rev-vdW-DF2 predicts that Ag on Se's site in free-standing monolayer 2H-WSe2 (remark: a lower bound, as the guest's own compounds aren't counted; not checked against measurements) has a defect formation energy in the neutral charge state, W-rich limit, bulk fcc Ag as the Ag reservoir of 2.60 eV and a defect formation energy in the neutral charge state, Se-rich limit, bulk fcc Ag as the Ag reservoir of 3.34 eV. HSE06 predicts that substrate-free 1L 2H-MoS$_{2}$ containing an intralayer H interstitial (remark: the same atoms are lower as another defect; not checked against measurements) has a neutral defect formation energy referenced to H$_{2}$ gas of 1.85 eV. r2SCAN+rVV10 predicts that free-standing 1T-SnSe$_{2}$ monolayer with Si at the Sn site (remark: not checked against measurements) has a formation energy when neutral (from diamond-structure Si and α-Sn) of 0.44 eV. HSE06 predicts that the S adatom on freestanding 1L-WS$_{2}$ (2H, biaxial strain ε = +4%) (remark: not checked against measurements) has an E$_{f}$^0 referenced to α-sulfur of 1.24 eV, a zero-charge formation energy in W-rich growth conditions of 2.53 eV and a zero-charge formation energy in S-rich growth conditions of 1.24 eV.